Computed values

| compound | symmetry | case | functional | workfunction [eV] |
|---|---|---|---|---|
| KAgF$_{3}$ (100) | Pnma | 12.3-Å-thick slab | HSE06 | 6.53 |